First-principles data

| Formula | System | Method | Remark | Average interfacial W-Al bond length (added atoms to substrate) [Å] |
|---|---|---|---|---|
| body-centered cubic W(100) with one adsorbed Al atom in each surface cell | surface area per cell: 161 Å² | r2SCAN meta-GGA | the bare face reconstructs in this cell | 2.71 |